| Crystal | Symmetry | System | Theory | Result |
|---|---|---|---|---|
| Ga5Al2P4Sb3 | R3m | +2.4% biaxial strain in the (10-10) plane | PBEsol | volume 24.5 Å³ per atom |
| trigonal RbCuGeF6 | P312 | - | r2SCAN | theoretical band gap 1.00 eV |